Crystal	Symmetry	Method	ΔEf [eV atom⁻¹]
VPuCsCl6	P312	r²SCAN+U	-2.14